Computed values

When Pb₂Y (Cmcm, orthorhombic) is calculated with WC, the DOS near EF (about ±0.2 eV) is 0.494 states/eV per atom.
When LaNi₂Si (R3̄m, rhombohedral) is calculated with HISS, the DOS near EF (about ±0.2 eV) is 0.440 states/eV per atom and the mean Fermi velocity ⟨vF⟩ is 5.933 10⁵ m/s.
When YPd (Cmcm) (+2.4% uniaxial strain along [010]) is calculated with WC, the DOS near EF (about ±0.2 eV) is 0.708 states/eV per atom and the mean Fermi velocity ⟨vF⟩ is 4.658 10⁵ m/s.
When Ag₂GaGeSr (Imm2, orthorhombic) is calculated with GGA-PBEsol, the DOS near EF (about ±0.2 eV) is 0.384 states/eV per atom, the shear modulus (VRH average) is 23.46 GPa, the E_VRH is 63.04 GPa, the direction-averaged Drude plasma frequency is 4.809 eV, the ⟨ρλ⟩ (orientational average) is 16.24 10⁻¹⁶ Ω m² and the isotropic Poisson ratio (VRH) is 0.343.
We ran LAK on WCuAl2 (P4/mmm) and found that its DOS near EF (about ±0.2 eV) is 0.546 states/eV per atom and its mean Fermi velocity ⟨vF⟩ is 4.249 10⁵ m/s.
We ran HSE on Rh₃Zn (Pmmm, orthorhombic) and found that its DOS near EF (about ±0.2 eV) is 0.724 states/eV per atom and its mean Fermi velocity ⟨vF⟩ is 3.881 10⁵ m/s.
We ran r²SCAN on BaCuLaO₄ (I4mm, tetragonal) (+3% biaxial strain in the (001) plane, other dimensions held) and found that its DOS near EF (about ±0.2 eV) is 0.257 states/eV per atom, its strain energy Es is 21.13 meV atom⁻¹ and its average in-plane normal stress (+ tensile, − compressive) is 7.484 GPa.
When GaNi₆Ta (P4/mmm, tetragonal) is calculated with DFT-LDA, the DOS near EF (about ±0.2 eV) is 0.207 states/eV per atom.
We ran TM on CdGa₃ (P4/mmm, tetragonal) and found that its DOS near EF (about ±0.2 eV) is 0.351 states/eV per atom and its mean Fermi velocity ⟨vF⟩ is 13.60 10⁵ m/s.
We ran DFT-LDA on MgPd₂Sb (Fm3̄m, cubic) and found that its DOS near EF (about ±0.2 eV) is 0.313 states/eV per atom and its mean Fermi velocity ⟨vF⟩ is 8.135 10⁵ m/s.
When antiperovskite AlCLa₃ is calculated with HSE, the DOS near EF (about ±0.2 eV) is 0.463 states/eV per atom.
When AsB₄N₃ (P3m1, trigonal) (-1.2% biaxial strain in the (0001) plane) is calculated with GGA-PBEsol, the DOS near EF (about ±0.2 eV) is 0.188 states/eV per atom and the strain energy Es is 3.748 meV atom⁻¹.
When VB2 (R-3m) (+1.6% uniaxial strain along [0001], other dimensions held) is calculated with WC, the DOS near EF (about ±0.2 eV) is 0.208 states/eV per atom.
We ran WC on CoPdSi₄ (R3̄m, rhombohedral) and found that its DOS near EF (about ±0.2 eV) is 0.178 states/eV per atom.
We ran AM05 on GePdSc (P6̄2m, hexagonal) and found that its DOS near EF (about ±0.2 eV) is 0.567 states/eV per atom.
We ran HSE on AlNb (Cmcm, orthorhombic) and found that its DOS near EF (about ±0.2 eV) is 0.226 states/eV per atom and its mean Fermi velocity ⟨vF⟩ is 5.629 10⁵ m/s.